First-principles data

r2SCAN with independent particles and HSE06's gap, where absorption reaches 1 per μm gives LuYS3 (No. 62) (remark: by direct transitions alone, 0.63 eV above the indirect gap) an optical absorption edge taken at α = 1 μm⁻¹ of 2.15 eV. r2SCAN+rVV10 with independent particles and G0W0's gap, where absorption reaches 1 per μm predicts that AlSnO3 (No. 162) has an optical absorption edge taken at α = 1 μm⁻¹ of 4.43 eV. r2SCAN+rVV10 with independent particles and G0W0's gap, where absorption reaches 1 per μm predicts that NbTeI (R3m) (remark: by direct transitions alone, 0.53 eV above the indirect gap) has an optical absorption edge taken at α = 1 μm⁻¹ of 1.55 eV. r2SCAN with independent particles and HSE06's gap, where absorption reaches 1 per μm gives Sc2(CN2)3 (No. 193) (gap: HSE06, wavelength: 589, thickness: 500) (remark: by direct transitions alone, 0.19 eV above the indirect gap) an optical absorption edge taken at α = 1 μm⁻¹ of 4.04 eV. r2SCAN+rVV10 with independent particles and HSE06's gap, where absorption reaches 1 per μm gives CsK4LiSb2 (No. 194) an optical absorption edge taken at α = 1 μm⁻¹ of 1.41 eV. r2SCAN with independent particles and HSE06's gap, where absorption reaches 1 per μm predicts that Rb2Br3ClF2 (I4mm) (gap: HSE06, wavelength: 589, thickness: 500) (remark: by direct transitions alone, 1.37 eV above the indirect gap) has an optical absorption edge taken at α = 1 μm⁻¹ of 4.48 eV. r2SCAN+rVV10 with independent particles and HSE06's gap, where absorption reaches 1 per μm gives GaBr2 (Pnna) (remark: 0.41 eV above the gap) an optical absorption edge taken at α = 1 μm⁻¹ of 4.12 eV. r2SCAN+rVV10 with independent particles and HSE06's gap, where absorption reaches 1 per μm predicts that Pb3(CN2)S2 (No. 12) (gap: HSE06, wavelength: 589, thickness: 500) (remark: by direct transitions alone, 0.22 eV above the indirect gap) has an optical absorption edge taken at α = 1 μm⁻¹ of 2.39 eV. r2SCAN+rVV10 with independent particles and r2SCAN+rVV10's gap, where absorption reaches 1 per μm gives NbS2Cl2 (C2/m) an optical absorption edge taken at α = 1 μm⁻¹ of 2.24 eV. r2SCAN with independent particles and HSE06's gap, where absorption reaches 1 per μm predicts that Na3Nb3O6(BO3)2 (No. 189) (remark: 0.78 eV above the gap) has an optical absorption edge taken at α = 1 μm⁻¹ of 4.22 eV. r2SCAN+rVV10 with independent particles and HSE06's gap, where absorption reaches 1 per μm gives Li2HgO2 (No. 139) (remark: 1.20 eV above the gap) an optical absorption edge taken at α = 1 μm⁻¹ of 3.28 eV. r2SCAN with independent particles and HSE06's gap, where absorption reaches 1 per μm predicts that BaGe(AsO4)2 (C2/m) (remark: by direct transitions alone, 0.28 eV above the indirect gap) has an optical absorption edge taken at α = 1 μm⁻¹ of 5.36 eV. r2SCAN+rVV10 with independent particles and HSE06's gap, where absorption reaches 1 per μm predicts that KAuS2 (No. 12) (remark: by direct transitions alone, 1.11 eV above the indirect gap) has an optical absorption edge taken at α = 1 μm⁻¹ of 2.63 eV. r2SCAN with independent particles and r2SCAN's gap, where absorption reaches 1 per μm predicts that KZnSiP2 (No. 12) (gap: own, wavelength: 589, thickness: 500) has an optical absorption edge taken at α = 1 μm⁻¹ of 1.78 eV. r2SCAN+rVV10 with independent particles and HSE06's gap, where absorption reaches 1 per μm predicts that Li2CaTeI2 (I4/mmm) has an optical absorption edge taken at α = 1 μm⁻¹ of 3.17 eV. r2SCAN+rVV10 with independent particles and HSE06's gap, where absorption reaches 1 per μm predicts that BaHgO2 (R-3m) has an optical absorption edge taken at α = 1 μm⁻¹ of 4.06 eV. r2SCAN with independent particles and vdW-DF3-opt2's gap, where absorption reaches 1 per μm predicts that Sn2SeS (No. 31) (remark: by direct transitions alone, 0.40 eV above the indirect gap) has an optical absorption edge taken at α = 1 μm⁻¹ of 0.98 eV. r2SCAN with independent particles and HSE06's gap, where absorption reaches 1 per μm gives Ba2InAlO5 (No. 194) an optical absorption edge taken at α = 1 μm⁻¹ of 3.65 eV. r2SCAN with independent particles and HSE06's gap, where absorption reaches 1 per μm predicts that Mg2PaN3 (No. 12) (remark: by direct transitions alone, 0.54 eV above the indirect gap) has an optical absorption edge taken at α = 1 μm⁻¹ of 3.69 eV. r2SCAN+rVV10 with independent particles and HSE06's gap, where absorption reaches 1 per μm gives Sr2Sb2O2Se3 (No. 12) (remark: by direct transitions alone, 0.14 eV above the indirect gap) an optical absorption edge taken at α = 1 μm⁻¹ of 1.26 eV. r2SCAN with independent particles and r2SCAN's gap, where absorption reaches 1 per μm predicts that RbSbS2 (No. 15) (gap: own, wavelength: 589, thickness: 500) (remark: by direct transitions alone, 0.22 eV above the indirect gap) has an optical absorption edge taken at α = 1 μm⁻¹ of 2.22 eV. r2SCAN+rVV10 with independent particles and HSE06's gap, where absorption reaches 1 per μm predicts that NbSe2Cl2 (C2/m) (remark: by direct transitions alone, 0.30 eV above the indirect gap) has an optical absorption edge taken at α = 1 μm⁻¹ of 1.81 eV. r2SCAN+rVV10 with independent particles and HSE06's gap, where absorption reaches 1 per μm predicts that PtSc6Cl10 (P-1) (remark: by direct transitions alone, 0.09 eV above the indirect gap) has an optical absorption edge taken at α = 1 μm⁻¹ of 1.33 eV. r2SCAN+rVV10 with independent particles and G0W0's gap, where absorption reaches 1 per μm gives NaNbTe2 (No. 187) (remark: by direct transitions alone, 0.48 eV above the indirect gap) an optical absorption edge taken at α = 1 μm⁻¹ of 1.13 eV. r2SCAN+rVV10 with independent particles and HSE06's gap, where absorption reaches 1 per μm predicts that Li2HgCl2 (No. 139) (remark: by direct transitions alone, 1.65 eV above the indirect gap) has an optical absorption edge taken at α = 1 μm⁻¹ of 3.40 eV. r2SCAN+rVV10 with independent particles and HSE06's gap, where absorption reaches 1 per μm predicts that columbite MgNb2O6 (gap: HSE06, wavelength: 589, thickness: 500) has an optical absorption edge taken at α = 1 μm⁻¹ of 5.29 eV. r2SCAN with independent particles and HSE06's gap, where absorption reaches 1 per μm predicts that K3CuAu2As2 (C2/m) (gap: HSE06, wavelength: 589, thickness: 500) (remark: by direct transitions alone, 0.13 eV above the indirect gap) has an optical absorption edge taken at α = 1 μm⁻¹ of 1.58 eV. r2SCAN with independent particles and HSE06's gap, where absorption reaches 1 per μm predicts that AsPSe3 (P3) (gap: HSE06, wavelength: 589, thickness: 50) (remark: by direct transitions alone, 0.13 eV above the indirect gap) has an optical absorption edge taken at α = 1 μm⁻¹ of 1.69 eV. an independent-particle absorption spectrum (r2SCAN+rVV10, shifted to HSE06's gap) predicts that ThSeS (Pnma) has an optical absorption edge taken at α = 1 μm⁻¹ of 2.29 eV, a high-frequency dielectric constant ε_∞ in the independent-particle approximation of 8.90, a difference in optical absorption threshold between polarizations of 0.23 eV and a calculated absorption onset relative to the band gap of 1.13 eV. an independent-particle absorption spectrum (r2SCAN, shifted to HSE06's gap) predicts that Au2Se (No. 224) has an optical absorption edge taken at α = 1 μm⁻¹ of 3.61 eV, a high-frequency dielectric constant ε_∞ in the independent-particle approximation of 6.36, a V_d of 11.7, a difference in optical absorption threshold between polarizations of 0.00 eV and a calculated absorption onset relative to the band gap of 0.80 eV. r2SCAN with independent particles and vdW-DF-cx's gap, where absorption reaches 1 per μm predicts that InHSe2 (No. 36) has an optical absorption edge taken at α = 1 μm⁻¹ of 1.74 eV. r2SCAN with independent particles and optB86b-vdW's gap, where absorption reaches 1 per μm gives TeI3Br (Immm) (remark: by direct transitions alone, 0.27 eV above the indirect gap) an optical absorption edge taken at α = 1 μm⁻¹ of 0.50 eV.